In5Sb3S3 (Pmm2) was studied in BSE on r2SCAN, where its linear dichroism of the S K edge equals 0.29 Mb and its depth of the S K edge's first peak under the conduction band by the Bethe-Salpeter equation equals -0.8 eV.

Li9NS3 (Pm-3m) was studied in BSE on r2SCAN, where its linear dichroism of the S K edge equals 0.00 Mb and its depth of the S K edge's first peak under the conduction band by the Bethe-Salpeter equation equals -1.9 eV.

Within BSE on r2SCAN, beta-GaS (P63/mmc) is found to have a linear dichroism of the S K edge of 0.19 Mb and a depth of the S K edge's first peak under the conduction band by the Bethe-Salpeter equation of 0.5 eV.

Within BSE on r2SCAN, CuInTeS (I212121) is found to have a linear dichroism of the S K edge of 0.09 Mb and a depth of the S K edge's first peak under the conduction band by the Bethe-Salpeter equation of -0.8 eV.

As2Se2S (C2/m) was studied in BSE on r2SCAN, where its linear dichroism of the S K edge equals 0.14 Mb and its depth of the S K edge's first peak under the conduction band by the Bethe-Salpeter equation equals -0.6 eV.

Within BSE on r2SCAN, ordered SnTe0.75S0.25 (Pmn21) is found to have a linear dichroism of the S K edge of 0.06 Mb and a depth of the S K edge's first peak under the conduction band by the Bethe-Salpeter equation of -1.4 eV.

Within BSE on r2SCAN, baryte (barium sulfate) is found to have a linear dichroism of the S K edge of 0.70 Mb and a depth of the S K edge's first peak under the conduction band by the Bethe-Salpeter equation of 2.6 eV.

NaTlS3 (Cmc21) was studied in BSE on r2SCAN, where its linear dichroism of the S K edge equals 0.60 Mb and its depth of the S K edge's first peak under the conduction band by the Bethe-Salpeter equation equals 1.2 eV.

Cu2GaAlS4 (I-4) was studied in BSE on r2SCAN, where its linear dichroism of the S K edge equals 0.02 Mb and its depth of the S K edge's first peak under the conduction band by the Bethe-Salpeter equation equals -2.2 eV.

Within BSE on r2SCAN, AgAlSnS4 (I-4) is found to have a linear dichroism of the S K edge of 0.05 Mb and a depth of the S K edge's first peak under the conduction band by the Bethe-Salpeter equation of 1.1 eV.